Computed values

Pt2SSeTe2 (#6), (001) biaxial strain, ε = +2%
functional: LDA (VWN)
density of states N(E) averaged over approximately EF ± 0.2 eV: 0.328 states/eV per atom

zinc-blende GaBi (#216)
functional: PBE+D3(BJ)
density of states N(E) averaged over approximately EF ± 0.2 eV: 0.102 states/eV per atom

Co3Pd (#166), (0001) biaxial strain, ε = -3%
functional: DFT (LDA)
density of states N(E) averaged over approximately EF ± 0.2 eV: 1.089 states/eV per atom
average band velocity magnitude at EF: 3.154 10⁵ m/s
DOS spin polarization near EF: -65.52 %
maximum site-projected spin moment: 1.660 Bohr magnetons

W4MoC5 (#8), uniaxial strain ∥ [010]: -1%
functional: DFT (r2SCAN)
density of states N(E) averaged over approximately EF ± 0.2 eV: 0.147 states/eV per atom
energy relative to the unstrained structure: 2.128 meV atom⁻¹
uniaxial stress σ (positive in tension): -6.615 GPa

TiMoRe2 (#225), (110) biaxial strain, ε = -3%
functional: SCAN
density of states N(E) averaged over approximately EF ± 0.2 eV: 0.304 states/eV per atom
average band velocity magnitude at EF: 4.536 10⁵ m/s
energy relative to the unstrained structure: 52.11 meV atom⁻¹
direction-averaged in-plane stress σip (positive for tension): -19.31 GPa

L10 PtPd (P4/mmm), -1.5% biaxial strain in the (001) plane, other dimensions held
functional: rVV10
density of states N(E) averaged over approximately EF ± 0.2 eV: 1.914 states/eV per atom
energy relative to the unstrained structure: 10.10 meV atom⁻¹
direction-averaged in-plane stress σip (positive for tension): -6.920 GPa

HfPtSe4 (#12), using the TiPtSe4 cell parameters
functional: r²SCAN+rVV10
density of states N(E) averaged over approximately EF ± 0.2 eV: 0.072 states/eV per atom

GeS (#194)
functional: DFT (LDA)
density of states N(E) averaged over approximately EF ± 0.2 eV: 0.172 states/eV per atom
average band velocity magnitude at EF: 7.128 10⁵ m/s
total energy with respect to the Cmcm structure: 92.84 meV atom⁻¹